Compound & Space group & Case & Theory & Remark & Result \\
\hline
SiC & #216 & Si-site B at the 30° C-core Shockley partial, Burgers vector 1/6⟨112⟩, line along ⟨110⟩, glide plane (111), core structure: glide set, with its core atoms paired along the line, one defect per 12.3 Å of line & HSE06 on r2SCAN geometries & the same calculation in r2SCAN missed its lab check in Si & defect–dislocation binding energy for q = -1, positive for attraction 0.34 eV; defect–dislocation binding energy for q = +1, positive for attraction 1.74 eV; defect–dislocation binding energy for q = 0, positive for attraction 0.81 eV \\
Si & #227 & Cr interstitial at the vacancy-type Frank partial, Burgers vector 1/3⟨111⟩, line along ⟨110⟩, fault plane (111), core structure: 5/7 ring, with every atom fourfold, one defect per 15.4 Å of line & DFT-r2SCAN & this method missed its lab check & binding energy to the dislocation (positive = attractive) at a Fermi level 0.15 eV above the VBM 0.52 eV; binding energy to the dislocation (positive = attractive) at a Fermi level 0.54 eV above the VBM 0.73 eV \\